Ba2LuVO6 (Fm-3m)
functional: DFT-PBEsol
mean electronic dielectric constant ε∞: 6.372
lattice thermal conductivity (κxx + κyy + κzz)/3 at room temperature: 4.497 W/(m K)
lattice thermal conductivity (κxx + κyy + κzz)/3 at room temperature with one isotope per element: 4.503 W/(m K)
n_avg (long-wavelength limit, mean over directions): 2.524
refractive index difference ne − no: 0.000

radium sulphide (RaS) (#194)
functional: DFT-PBEsol
mean electronic dielectric constant ε∞: 5.068
n_avg (long-wavelength limit, mean over directions): 2.251
refractive index difference ne − no: 0.170

VLiF₆ (#12), [001] axis strained uniaxially by +2.4%
functional: DFT-PBEsol
mean electronic dielectric constant ε∞: 2.373
n_avg (long-wavelength limit, mean over directions): 1.540
lowest Γ-point phonon frequency excluding acoustic modes (imaginary reported as negative): -27.41 cm^-1

ZnCaGeSe₄ (#82)
functional: r²SCAN+D3(BJ)-ATM
mean electronic dielectric constant ε∞: 5.488
n_avg (long-wavelength limit, mean over directions): 2.343
refractive index difference ne − no: -0.095